Calculated properties

- wurtzite GaN (#186), Mo-for-Ga substitution, direction-averaged, defect charge +3, carrier-phonon scattering not included: r2SCAN + T-matrix and Boltzmann transport (remark: this method missed its lab check on dopants that give free carriers; the defect's scattering is probably a little low) lattice thermal conductivity at room temperature for a defect concentration of 1 × 10¹⁷ cm⁻³ 240 W/m·K, lattice thermal conductivity (LTC) with 1 × 10^18 defects/cm^3 at room temperature 235 W/m·K, κ$_{ph}$ (T = 300 K, n$_{def}$ = 1 × 10¹⁹ cm⁻³) 203 W/m·K, 300 K lattice thermal conductivity at a defect density of 1E20 cm-3 124 W/m·K, phonon thermal conductivity at room temperature and a defect density of 1 × 10²¹ cm⁻³ 52.5 W/m·K
- (0001) face of ruthenium with 25% of its hcp hollows filled by oxygen in a 2×2 superstructure, Br atom (bonded to H, and to Ru of the surface; donating an H bond to O) of intact adsorbed HBr, adsorbed at a surface density of 0.99 × 10¹⁴ per cm²: r2SCAN+rVV10 (remark: at best metastable, as a reacted form is lower) Br–H bond length 1.45 Å, distance from adsorbate Br to the bonded surface Ru atom 2.65 Å, H···A contact length of the donated hydrogen bond (A = O) 1.98 Å, z coordinate relative to the highest non-hydrogen atom of the slab without adsorbate 1.5 Å
- octafluorocyclobutane adsorbed on bare NiSi(010), in the setting Pnma, whose b is the shortest axis, coverage 0.89 per nm², reacted: split into C4F6 (unbound) and 2 × F (on Si), 2 C-F bonds opened: vdW-DF2 (remark: not checked against measurements; the thin slab distorts; the surface is metastable, as it has a lower form; other products may be lower) reactive adsorption energy relative to the gas-phase molecule (negative = exothermic) -4.09 eV
- SiO$_2$(101) surface (α-cristobalite) bearing 4.9 OH/nm² as single silanols, reaction O-Hf(NEtMe)3* → O-Hf(NEtMe)(NMeCHMe)* + HNEtMe (hydrogen transfer between ligands; following O-H* + Hf(NEtMe)4 → O-Hf(NEtMe)3* + HNEtMe; the grafted Hf is bonded to one O and one OH of the surface), 1.63 nm² simulation cell: rev-vdW-DF2//r2SCAN+rVV10 (remark: not checked against measurements; other bonds change too) backward barrier from the adsorbed products 0.77 eV, energetic span of the reaction path, desorption included (largest rise from any state to a later one) 1.76 eV
- baddeleyite-type HfO$_2$, Sr-for-Hf substitution, total spin moment of 2 μB in the +2 charge state and 1 μB in the +1 charge state, with a metastable structure in the +1 charge state: HISS (remark: the host also self-traps holes; such values missed their lab check) vertical excitation energy from the VBM to the defect level, initial charge state +2 2.44 eV
- TiAl$_2$ (#65), Al interstitial, Al-Al dumbbell on Al site, roughly along ⟨001⟩, a < b setting: r2SCAN + dilute-defect thermodynamics with r2SCAN vibrations (remark: not checked against measurements; uses lower magnetic states in which it wasn't relaxed) log10 of the equilibrium defect concentration per lattice site at 400 °C in the stoichiometric crystal -27.8, log10 of the equilibrium defect concentration per lattice site at 400 °C with 0.2 at.% excess Al -25.9, log10 of the equilibrium defect concentration per lattice site at 400 °C with 0.2 at.% excess Ti -29.8
- reaction of adsorbed TiF$_4$ with adsorbed H to give adsorbed TiF$_3$ and adsorbed HF on Al-terminated γ-TiAl(110): RPBE//rev-vdW-DF2 E$_{act}$ vs. separately adsorbed reactants 2.49 eV
- bare a-InGaZnO$_4$, etch step *In + *OH + HF(g) → *In-F + H2O(g) (HF turning OH into H2O, with its F going to In; once the site has reacted with 1 HF), in-plane supercell area: 1.16 nm2: r2SCAN+rVV10 (remark: one patch of a glass that a learned potential made) In-F distance of the newly formed bond in the product 2.14 Å
- Co (P63/mmc): DFT-PBEsol atomic magnetic moment of Co 1.63 μB
- gaseous GeEtCl, name: chloro(ethyl)germanium: binary-encounter-Bethe (BEB) theory on Hartree-Fock orbitals with an ωB97M-V threshold (remark: not checked against measurements) electron-impact TICS at 10 eV 0.272 Å², electron-impact TICS at 12 eV 0.733 Å², electron-impact TICS at 15 eV 2.21 Å², electron-impact TICS at 20 eV 5.11 Å², electron-impact TICS at 30 eV 9.02 Å², electron-impact TICS at 50 eV 11.9 Å²
- ligand-exchange pathway from Hf(CH$_3$O)$_4$ + AlH$_3$ to HfH(CH$_3$O)$_3$ + AlH$_2$(CH$_3$O) in the gas phase: r2SCAN-D4//ωB97X-D3(BJ) (remark: not checked against measurements) enthalpy of the singlet transition state for step 2 of 2 relative to the separated reactants at 298 K -94.5 kJ mol⁻¹
- bare Cu(111) surface, Si atom (bonded to 2 H, and to 2 Cu of the surface) of intact adsorbed SiH2I2, adsorbed at a surface density of 1.14 × 10¹⁴ per cm²: r2SCAN+rVV10 (remark: partly dissociated, with a bond stretched by over 18%; at best metastable, as a reacted form is lower) Si–H bond length 1.49 Å, shortest adsorbate–surface Si–Cu distance 2.37 Å, maximum Si–Cu bond distance to the substrate 2.38 Å, z coordinate relative to the highest non-hydrogen atom of the slab without adsorbate 2.1 Å
- the gas-phase ion-pair formation e⁻ + MoF3Cl → MoF2Cl⁺ + F⁻ + e⁻: PBE0-D3(BJ)//ωB97X-D3(BJ) (remark: not checked against measurements) thermodynamic threshold (T = 0 K) 10.52 eV
- magnesium- and tantalum-codoped wurtzite AlN, with 4.17% and 2.08% of cation sites occupied, respectively, fully relaxed Al$_{45}$Mg$_2$TaN$_{48}$ supercell, one special quasi-random structure: DFT-PBEsol (remark: not checked against measurements) a lattice parameter 3.132 Å, cell length c 4.994 Å
- glassy Si$_2$N$_2$O, one triplet O2 molecule, at the diffusion bottleneck of one model cell, within a ring of 5 silicon, 4 nitrogen and 1 oxygen atoms, centred 1.9 Å from the nearest atom of the undistorted glass, with a closest contact of 2.20 Å between O and O: transition-state theory on r2SCAN+rVV10 (remark: not checked against measurements; a learned potential made the glass; the search can miss sites where the gas takes an electron or reacts; for the intact gas, which may also react with the glass; the gas is partly an ion, which semilocal DFT favours; uncertain by an order of magnitude or more; a real film may be far more permeable) log10 of that cell's dilute-gas permeability in mol/(m s Pa) at 25 °C -78.1, log10 of that cell's dilute-gas permeability in mol/(m s Pa) at 200 °C -55.1, log10 of that cell's dilute-gas permeability in mol/(m s Pa) at 400 °C -43.4, log10 of that cell's dilute-gas permeability in mol/(m s Pa) at 900 °C -31.5
- Cl diffusion along the Σ3 (111)[1-10] symmetric tilt grain boundary in bcc W: DFT (r2SCAN) (remark: this method missed its lab check) activation energy for diffusion along [1-10] (including any defect formation energy) 1.67 eV, activation energy for diffusion along [11-2] (including any defect formation energy) 1.67 eV, activation energy in the easiest direction minus the bulk value -2.31 eV, minimum Q$_{gb}$ plus segregation energy, relative to lattice diffusion -4.80 eV
- reaction AlCpI2* → AlI2* + (Cp)* on Al/Ir-terminated IrAl(110): RPBE//rev-vdW-DF2 (remark: this method puts whole depositions too far uphill) ΔE$_r$ (each adsorbed species calculated separately) 0.01 eV
- amorphous In-Ga-Zn oxide (In:Ga:Zn = 4:2:3), O vacancy (charge +1; the missing O was bonded to 1 In, 1 Ga and 2 Zn; nearest metals Ga at 1.9 Å, Zn at 2.2 Å, Zn at 2.2 Å, In at 2.9 Å and Ga at 3.2 Å): hybrid DFT (HSE06) (remark: not checked against measurements; a learned potential made the glass) E$_q$ − ½(E_(q−1) + E_(q+1)) (> 0: charge state q never stable) 0.71 eV
- CuAl2 (I4/mcm), (100) surface, outer planes as cut: Cu2/Al2/Al2/Cu2 at depths of 0.0/1.0/2.1/3.0 Å, axes: 6.0 × 6.0 × 4.9 Å: optB88-vdW//rev-vdW-DF2 (remark: not checked against measurements) vacuum work function 4.52 eV
- P21/c ZrO$_2$ co-doped with 12.5% Gd and 6.25% Ce on the cation sublattice, charge-compensated by vacancies on 3.12% of O sites, fully relaxed Zr$_{26}$Gd$_4$Ce$_2$O$_{62}$ supercell, one special quasi-random structure: hybrid DFT (HSE06) one third of the trace of the static dielectric tensor at fixed strain 20.2, lowest principal static κ at fixed strain 18.0, intermediate principal low-frequency dielectric constant at constant strain, ionic plus electronic 20.3, maximum principal value of the clamped static dielectric tensor (constant strain) 22.2
- non-crystalline Ga-Zn oxide of metal composition Ga:Zn = 2:1, Ga atom (neighbours O at 1.86, 1.86, 1.95 and 1.98 Å; nearest metal Ga at 2.81 Å; 1.9 Å from the defect) at an O vacancy (charge +1; the missing O was bonded to 3 Ga; nearest metals Ga at 1.8 Å, Ga at 1.9 Å, Ga at 2.7 Å, Ga at 3.4 Å and Zn at 3.4 Å): HSE06 on r2SCAN geometries (remark: not checked against measurements; a learned potential made the glass; this method's Ga and In couplings were 30 to 70% too small in two measured radicals; the isotropic part lacks core polarization; this form is never the stable one in HSE06) isotropic hyperfine coupling a$_{iso}$ of gallium-69 1093 MHz, gallium-69 principal hyperfine value of least magnitude 1055 MHz, intermediate-magnitude principal value of the ⁶⁹Ga hyperfine tensor 1058 MHz, ⁶⁹Ga hyperfine coupling A$_{zz}$ (largest-magnitude principal value) 1166 MHz
- gaseous ethylenediamine, N atom (bonded to 2 H and C; N-C 1.46 Å), isolated, in vacuum: r2SCAN+rVV10 N–H bond length 1.01 Å
- gaseous SnF4(NHMe2), name: (dimethylamine)tetrafluorotin: ωB97M-V without VV10//ωB97X-D3(BJ) (remark: not checked against measurements) average static electronic dipole polarizability 10.2 Å^3
- gaseous IrCl2Br2⁻, triplet, anion of: dibromodichloroiridium: ωB97X-D3(BJ) center–ligand internuclear distance R(Ir–Cl) 2.273 Å, center–ligand internuclear distance R(Ir–Br) 2.405 Å, angle Br-Ir-Br 180 deg, Br–Ir–Cl valence angle 90 deg, angle Cl-Ir-Cl 180 deg
- 1.56 at.% Sb-substituted Ge (Fd-3m, impurity density 6.8×10²⁰ cm⁻³), periodic charge-neutral doping, pristine r2SCAN lattice constants, SOC not included, using the L-valley conduction band edge: HSE06 on r2SCAN geometries (remark: not checked against measurements; the band edge that is followed isn't the host's outermost in this method) calculated band gap of the pristine host 0.734 eV
- the gas-phase ion-pair formation e⁻ + BMe2(OAc) → BMe2⁺ + OAc⁻ + e⁻: B2GP-PLYP-D3(BJ)//ωB97X-D3(BJ) (remark: not checked against measurements) thermodynamic threshold (T = 0 K) 8.44 eV
- wurtzite AlN with Sc on 16.7% of the cation sites, (0001) film at -1% biaxial strain, one quasi-random Al40Sc8N48 cell: DFT-PBEsol (remark: not checked against measurements) static relative permittivity ε$_r$ normal to c at constant strain 9.02, low-frequency dielectric constant for E ∥ c, clamped cell 11.20
- pseudomorphic Co on Ir(100): r2SCAN+rVV10 (remark: this method missed its lab check on wetting; the reference is hcp Co, though this method puts fcc lower) energy per atom to add ML 1, referenced to strain-free bulk metal (negative if wetting) -0.29 eV, ΔE$_f$ (ML 2) per atom vs. unstrained bulk metal 0.09 eV, ΔE$_f$ (ML 3) per atom vs. unstrained bulk metal -0.05 eV, formation energy of the first monolayer per unit area, from the bulk metal and the bare substrate -0.64 J/m^2
- α-Si$_3$N$_4$ (#159), Ta-for-Si substitution, 6c site, 4-fold coordinated by nitrogen, average site–N distance 1.74 Å: DFT (r2SCAN) nearest-neighbor Ta-N distance (charge state +1) 1.92 Å, off-centre displacement of the Ta atom at charge +1 0.11 Å, nearest-neighbor Ta-N distance (charge state 0) 1.96 Å, off-centre displacement of the Ta atom at charge 0 0.15 Å, nearest-neighbor Ta-N distance (charge state -1) 2.00 Å, off-centre displacement of the Ta atom at charge -1 0.31 Å
- zinc-blende InAs (F-43m), Be on In's site, charge -1: HSE06 (partly with r2SCAN force constants) + T-matrix (remark: not checked against measurements; the defect's scattering is probably a little low; a weak resonance can come from the cell's size) resonance frequency for phonon scattering 2.7 THz
- dissociation of [RuO$_2$(H$_2$O)$_4$]²⁺ into [RuO$_2$(OH)(H$_2$O)$_2$]⁺, H$_2$O and H⁺ in water: ωB97M-V/C-PCM//B3LYP-D4 with no outer waters and a literature proton hydration energy (remark: the same calculation in ωB97M-V/SMD missed its lab check; a closed shell was kept, though an open one is lower) −log K$_a$ at 25 °C -18.6
- CdI2-type HfS$_2$, Zn in an interstitial position: DD-RSH-CAM + a hydrogenic model with r2SCAN's band mass (remark: a lower state may be missing; this method missed its lab check) trap level E$_t$ − E$_v$ (1+/2+) 1.95 eV, trap depth E$_c$ − E$_t$ (1+/2+) 0.10 eV, trap level E$_t$ − E$_v$ (0/1+) 2.02 eV, trap depth E$_c$ − E$_t$ (0/1+) 0.02 eV